DFT results

With optB86b-vdW, we obtain for a bilayer of WSiGeN4 (N-Ge-N-W-N-Si-N from the bottom) on WSiGeN4 (N-Si-N-W-N-Ge-N from the bottom) sliding from AbBcBbA BcCaCcB to AbBcBbA CaAbAaC stacking (sites lettered from the bottom, anions in capitals) (remark: not checked against measurements) a shear domain-wall energy per unit length in the FK model of 1.559 eV/nm, a tensile domain wall energy (Frenkel-Kontorova model) of 2.617 eV/nm and a tensile soliton width (Frenkel-Kontorova model) of 11.62 nm.